## Ca2AsBr in R-3m, No. 166, neutral vacant Br site (VBr), μ_Br at the Br-rich limit
r2SCAN results
formation energy: 4.29 eV

## HgCd2Te3 in P3m1, neutral Cd vacancy, Cd-rich
r2SCAN+rVV10 results
formation energy: 2.30 eV

## BaPt2Ga5 in Immm, No. 71, neutral vacant Ga site (VGa), μ_Ga at the Ga-rich limit
r2SCAN results
formation energy: 0.98 eV

## Bi14CrO24 in P1, No. 1, neutral vacant O site (VO), μ_O at the O-rich limit
r2SCAN results
formation energy: 3.04 eV

## Ag2SiSe3 in P2_1/c, No. 14, neutral vacant Ag site (VAg), μ_Ag at the Ag-rich limit
r2SCAN results
formation energy: 0.59 eV

## CuCd2GaTe4 in I-42m, No. 121, neutral vacant Cu site (VCu), μ_Cu at the Cu-rich limit
r2SCAN+rVV10 results
formation energy: 0.36 eV

## CaSc2O4 in Pnma, neutral O vacancy, O-rich
r2SCAN results
formation energy: 7.10 eV

## Mg5Ag3 in I4/mcm, neutral Mg vacancy, Mg-rich
r2SCAN results
formation energy: 0.69 eV

## Gd2Mo3O12 in P-421m, neutral O vacancy, O-rich
r2SCAN results
formation energy: 5.09 eV

## emplectite (BiCuS2), neutral vacant S site (VS), μ_S at the S-rich limit
r2SCAN+rVV10 results
formation energy: 1.90 eV

## Fe3Ni2 in P4/mmm, No. 123, neutral vacant Ni site (VNi), μ_Ni at the Ni-rich limit
r2SCAN results
formation energy: 2.07 eV

## Ca4MgN in Cmcm, neutral N vacancy, N-rich
r2SCAN+rVV10 results
formation energy: 2.63 eV